r²SCAN molecular dynamics predicts that the recoil ejection of HfF2 from the surface of fluorinated monoclinic HfO2(-111), with 18.3 F per nm², then modified (O replaced by 2 F: 2.3 per nm²) (single 10.04 eV recoil event, entire HfF2 fragment knocked perpendicularly away from the surface, initially held by 5 Hf–F bonds with its Hf atom 1.52 Å lower than the highest atom, lateral cell area 1.31 nm², 0 K) (remark: may be off, as the trajectory didn't conserve energy well) has a gain in potential energy (at 231.67 fs) of 5.48 eV, a gain in potential energy (at 292.24 fs) of 4.36 eV and a gain in potential energy (at 370.09 fs) of 5.87 eV.